Calculated properties

trigonal Ga$_2$AlBN$_4$ (space group P3m1, trigonal) / PBEsol / lowest optical phonon at the zone centre (negative if imaginary): 112.3 cm⁻¹
monoclinic Ba$_2$Ca$_2$SiGeSe$_8$ (space group Pm, monoclinic) / MACE-MPA-0 (machine-learned potential) / lowest optical phonon at the zone centre (negative if imaginary): -51.22 cm⁻¹
monoclinic Au$_2$In$_2$Se$_3$S (space group Pm, monoclinic) / rVV10 / lowest optical phonon at the zone centre (negative if imaginary): 33.88 cm⁻¹
SrIn2P2 (space group R-3m) / PET-OMat-S+D3(BJ) (machine-learned potential) / lowest optical phonon at the zone centre (negative if imaginary): 52.78 cm⁻¹ / mean lattice thermal conductivity at 300 K: 8.209 W/(m K) / lattice thermal conductivity across the c axis at 300 K: 8.639 W/(m K) / lattice thermal conductivity along the c axis at 300 K: 7.347 W/(m K) / mean lattice thermal conductivity at 300 K with a single isotope of each element: 8.237 W/(m K)
orthorhombic GaAl$_3$N$_2$P$_2$ (space group Cmm2, orthorhombic) / MACE-MPA-0 (machine-learned potential) / lowest optical phonon at the zone centre (negative if imaginary): 127.0 cm⁻¹
YCuZnAl2 (space group I4mm) / HSE06 / lowest optical phonon at the zone centre (negative if imaginary): 116.7 cm⁻¹
Lu2BiAsO8 (space group C2), +1.2% biaxial strain in the (001) plane / PBEsol (remark: doubtful: the cells may differ in a second way, such as a distortion that only some of them made, so their differences needn't come from the stated change) / lowest optical phonon at the zone centre (negative if imaginary): 70.04 cm⁻¹ / mean electronic relative permittivity: 5.332
tetragonal Ti$_3$Ni$_2$Ga (space group P4/mmm, tetragonal) / PBEsol / lowest optical phonon at the zone centre (negative if imaginary): 92.52 cm⁻¹